Within DFT (PBE), orthorhombic SnGeSi$_6$O$_{16}$ [Immm, No. 71] is found to have a mean electron mass of 0.38 m_e.
Within TASK, monoclinic ZrGe$_2$SiO$_8$ [Pm, No. 6] is found to have a mean electron mass of 0.64 m_e.
Within r2SCAN+rVV10, a freestanding sheet of monoclinic Hf$_2$Sn$_2$S$_3$Se$_5$ [Cm, No. 8] (2 layers) is found to have a mean electron mass of 0.63 m_e.
rhombohedral NaLiTaNbO$_6$ [R3, No. 146] was studied in DFT (PBEsol), where its mean electron mass equals 1.23 m_e.
tetragonal Na$_2$Li$_4$CdCl$_8$ [I4/mmm, No. 139] was studied in r2SCAN meta-GGA, where its mean electron mass equals 0.52 m_e.
Within DFT (PBEsol), orthorhombic SnGeSSe [Pmc2$_1$, No. 26] is found to have a mean electron mass of 0.18 m_e.
Within DFT (PBE), Zr2TiSi3O12 [P2] is found to have a mean electron mass of 2.25 m_e.
trigonal Na$_2$Li$_2$SeS$_3$ [P3m1, No. 156] was studied in PBE+D3, where its mean electron mass equals 0.42 m_e.
Within WC, trigonal HgSbAsO$_6$ [P312, No. 149] is found to have a mean electron mass of 0.17 m_e.
monoclinic Cd$_2$Mg$_7$ZnTe$_{10}$ [Pm, No. 6] was studied in DFT-LDA, where its mean electron mass equals 0.12 m_e.
A sheet of In2TeSe [R3m] (1 layer) was studied in PBE+D3(BJ), where its mean electron mass equals 0.17 m_e.
monoclinic Sc$_4$InAl$_3$N$_8$ [P2/m, No. 10] was studied in DFT (PBEsol), where its mean electron mass equals 0.25 m_e.
A freestanding sheet of monoclinic In$_4$Se$_3$S [Cm, No. 8] (2 layers) was studied in DFT-LDA, where its mean electron mass equals 0.16 m_e.
Within r2SCAN meta-GGA, hexagonal Si$_3$As$_3$N [P6$_3$/m, No. 176] is found to have a mean electron mass of 0.30 m_e.
Within GLLB-SC, spinel hafnium(IV) nitride is found to have a mean electron mass of 0.36 m_e.
Within DFT (PBEsol), a freestanding sheet of MoSTe (remark: doubtful) is found to have a mean electron mass of 0.64 m_e.
triclinic Ti$_2$SnGeO$_8$ [P$\bar{1}$, No. 2] was studied in DFT (PBEsol), where its mean electron mass equals 1.05 m_e.
A freestanding sheet of hexagonal tin dioxide [P6$_3$mc, No. 186] (5 layers) was studied in rev-vdW-DF2, where its mean electron mass equals 0.27 m_e.
tetragonal Hf$_2$PbSiO$_8$ [I$\bar{4}$m2, No. 119] was studied in DFT (PBEsol), where its mean electron mass equals 0.58 m_e.
Within DFT (PBE), tetragonal Ca$_2$ZrTiO$_6$ [I4/m, No. 87] (remark: doubtful) is found to have a mean electron mass of 1.00 m_e.
As2SSe2 [Cm] was studied in DFT-LDA, where its mean electron mass equals 0.15 m_e.
A freestanding sheet of triclinic MoTe$_4$Br [P$\bar{1}$, No. 2] (2 layers) was studied in DFT-LDA, where its mean electron mass equals 0.40 m_e.
Within DFT (PBEsol), a sheet of HfPtS2Se2 [Pm] (1 layer) is found to have a mean electron mass of 0.42 m_e.
Within DFT (PBEsol), trigonal TiSnSi$_2$O$_8$ [P3m1, No. 156] is found to have a mean electron mass of 1.06 m_e.